Simulation summary

PBEsol on HSE06 geometries predicts that Os_Al in AlN (charge +3, spin 1, about C3v symmetry, nucleus: N with 1 Os at 1.86 Å and 3 Al at 2.00 to 2.03 Å, 1.86 Å from the atom with the most spin, mean of 3 alike) has an isotropic hyperfine parameter A_iso of ¹⁴N of -0.13 MHz, a dipolar hyperfine coupling T of ¹⁴N (A∥ = A_iso + 2T) of -2.03 MHz, a ¹⁴N nuclear quadrupole coupling constant of 1.44 MHz and a site spin magnetisation (Voronoi-cell integration) of 0.150 electrons.